Computed values

At the PBEsol on HSE06 geometries level, a B_Ga-Mn_Ga pair in hexagonal gallium nitride (charge -1, spin 5/2, about C1 symmetry, nucleus: Mn with 4 N at 2.07 to 2.12 Å, part of the defect and with the most spin) (remark: not checked against measurements) shows a ⁵⁵Mn NQCC (eQV_zz/h) of 10.9 MHz.

At the PBEsol level, rutile TiO2 with 1 Ti replaced by Pb and 2 O by F in a supercell of 16 formula units (lowest-energy arrangement identified, zero stress, space group C2, ideal rutile cell setting with a ≤ b) (remark: not checked against measurements; the rutile cell can't hold a distortion that may lower it; undoped rutile TiO2 comes out much too soft; includes local shifts around the defects) shows an average polar displacement of Ti along a of 0.007 Å, a site-averaged Ti polar displacement δb of 0.007 Å and an average c-axis polar displacement of titanium atoms of 0.000 Å.

At the DD-RSH-CAM level, the point defect B_Si in silicon carbodiimide nitride (Si2CN4) [Aea2] (remark: a lower state may be missing; this method missed its lab check on levels) shows a classical activation energy for non-radiative electron capture by a centre of charge 0 of 2.83 eV.

According to PBEsol ΔSCF on r²SCAN geometries, an O atom (bonded to 3 Hf at 2.01 to 2.12 Å; 2.4 Å from the defect's centre; 3.2 Å into the monoclinic HfO2(001) from the electrode's outer plane) at interstitial H (0.9 Å outside the electrode's outer plane) in a stack of MIM structure with a monoclinic HfO2(001) dielectric and TiN(111) electrodes (remark: atoms' shifts narrowly missed their lab check; one small model of the interface; the oxide's binding energies are probably too high) has an O 1s core-electron binding energy (CEBE) from the Fermi level, with one-line calibration to experiment of 531.37 eV.